First-principles data

When intact adsorbed TiBr4 on 0.25 ML O(hcp)/Ru(0001)-(2×2) (coverage = 0.99/nm2) is calculated with r2SCAN on r2SCAN+rVV10 geometries (remark: partly dissociated, with a bond stretched by over 18%; at best metastable, as a reacted form is lower; a bond of the surface opens), the post-adsorption work function φ is 5.41 eV.